DFT results

r2SCAN+rVV10 predicts that Mg_4 cluster on the clean TiC(100) surface (most stable flat-lying geometry) has a shortest Mg-Mg distance within the cluster of 2.82 Å, a shortest distance to a surface C atom of 2.17 Å, a net Hirshfeld spin moment on the cluster of 0.0 μB and an adhesion energy against the free cluster frozen in this shape (positive if bound) of 5.87 eV.
r2SCAN+rVV10 predicts that Mg cluster with 3 atoms on Ag(111) (most stable flat-lying geometry) has a shortest Mg-Mg distance within the cluster of 3.10 Å, a shortest distance to a surface Ag atom of 2.70 Å, a net Bader charge on the cluster of 2.60 e, a net Hirshfeld spin moment on the cluster of 0.0 μB and an adhesion energy against the free cluster frozen in this shape (positive if bound) of 4.42 eV.
r2SCAN+rVV10 gives Mg cluster with 2 atoms on Ta(110) (most stable flat-lying geometry) a shortest Mg-Mg distance within the cluster of 3.48 Å, a shortest distance to a surface Ta atom of 2.86 Å, a net Bader charge on the cluster of 2.04 e, a net Hirshfeld spin moment on the cluster of 0.0 μB and an adhesion energy against the free cluster frozen in this shape (positive if bound) of 4.53 eV.